[PBEsol] tetragonal (P42/nmc) HfO2 with Y on 6.25% of the cation sites and compensating vacancies on 1.56% of the O sites, clamped to the polar phase's (001) plane at 0% biaxial strain, in its own lowest orientation, one quasi-random Hf30Y2O63 cell (remark: not checked against measurements; the tetragonal cell is distorted, and is tetragonal only on average): pseudocubic short-axis length = 5.033 Å, intermediate pseudocubic lattice parameter = 5.087 Å, long-axis lattice parameter of the pseudocubic cell = 5.241 Å
[LDA] Sn-doped tetragonal HfO2 (P42/nmc) with 6.25% of the cation sites substituted, clamped to the polar phase's (111) plane at +2% biaxial strain, in its own lowest orientation, one quasi-random Hf30Sn2O64 cell (remark: not checked against measurements; the tetragonal cell is distorted, and is tetragonal only on average): pseudocubic short-axis length = 5.038 Å, intermediate pseudocubic lattice parameter = 5.044 Å, long-axis lattice parameter of the pseudocubic cell = 5.151 Å